Within DFT-PBE, Li2CdSnGe2 [R3m] is found to have a density of electronic states g(E) within roughly 0.4 eV on either side of the Fermi level of 0.183 states/eV per atom. Within DFT-PBE, an Al substitutional on Si (3-fold site) in Si2CGe [R3m] (1 in every 14 substituted) is found to have a density of electronic states g(E) within roughly 0.4 eV on either side of the Fermi level of 0.182 states/eV per atom. Within DFT (r2SCAN), an Ir substitutional on Ni in B20 nickel monosilicide [P2_13] (1 in every 16 substituted) (remark: doubtful: the average over energy may be far from the value at the Fermi level itself, and can even change the other way) is found to have a density of electronic states g(E) within roughly 0.4 eV on either side of the Fermi level of 0.319 states/eV per atom. A neutral Ni-on-Pd antisite in PdNiSi [P31m] (27-atom cell) was studied in DFT (LDA), where its density of electronic states g(E) within roughly 0.4 eV on either side of the Fermi level equals 0.239 states/eV per atom. A neutral Te-on-S antisite in Hf2SSe2Te [P3m1] (under +1.2% of biaxial strain in the (0001) plane (on the ordered crystal's own axes), 24-atom cell) was studied in PBE+D3(BJ), where its density of electronic states g(E) within roughly 0.4 eV on either side of the Fermi level equals 0.172 states/eV per atom. Within DFT (r2SCAN), the neutral Ni vacancy in L12 NiPt3 (32-atom supercell) is found to have a density of electronic states g(E) within roughly 0.4 eV on either side of the Fermi level of 1.126 states/eV per atom, an electron spin polarization in an energy window around EF of -37.33 %, a total spin moment ms of the cell of 10.82 μ_B and a maximum spin magnetic moment on a single atom of 1.057 μ_B. Within DFT (LDA), WTaS3Se [Pm] is found to have a density of electronic states g(E) within roughly 0.4 eV on either side of the Fermi level of 0.429 states/eV per atom. Within DFT (r2SCAN), a Bi substitutional on S (site 1 of 5) in Nb2W2S5Se3 [P3m1] (1 in every 15 substituted) is found to have a density of electronic states g(E) within roughly 0.4 eV on either side of the Fermi level of 0.300 states/eV per atom. Within DFT-PBE, a Bi substitutional on Sn (site 2 of 2) in intermetallic PdAuSn8 [C2] (1 in every 24 substituted) is found to have a density of electronic states g(E) within roughly 0.4 eV on either side of the Fermi level of 0.401 states/eV per atom. ordered LaAl1.5In0.5 [Pmm2] was studied in PBE+D3(BJ), where its density of electronic states g(E) within roughly 0.4 eV on either side of the Fermi level equals 0.551 states/eV per atom. Within DFT (r2SCAN), Sn3Ge5 [P-43m] is found to have a density of electronic states g(E) within roughly 0.4 eV on either side of the Fermi level of 0.046 states/eV per atom, a VRH shear modulus G of 38.53 GPa, a VRH-averaged elastic modulus E of 94.47 GPa, an alloy formation energy referenced to the Fd-3m phases of tin and germanium of 45.67 meV/atom, a Hill-averaged Poisson ratio of 0.226 and a HV (empirical estimate) of 5.819 GPa. Within DFT (r2SCAN), As substituting for P in BaIr2P2 [I4/mmm] (25% As) is found to have a density of electronic states g(E) within roughly 0.4 eV on either side of the Fermi level of 0.399 states/eV per atom. Within DFT-PBE, Sc3Zr3FeTe2 (scandium zirconium iron telluride) [Amm2] is found to have a density of electronic states g(E) within roughly 0.4 eV on either side of the Fermi level of 1.023 states/eV per atom. A Sn substitutional on In in ordered Al0.75In0.25 [R-3m] (biaxial ε∥ = -1.5% on (111), 25% Sn) was studied in DFT-PBE, where its density of electronic states g(E) within roughly 0.4 eV on either side of the Fermi level equals 0.421 states/eV per atom. Te substituting for I in NbSbI [P-6m2] (25% Te) was studied in DFT (LDA), where its density of electronic states g(E) within roughly 0.4 eV on either side of the Fermi level equals 0.602 states/eV per atom. Within DFT-PBE, VPdNi2Ge2 (vanadium palladium nickel germanide) [P4mm] is found to have a density of electronic states g(E) within roughly 0.4 eV on either side of the Fermi level of 0.893 states/eV per atom.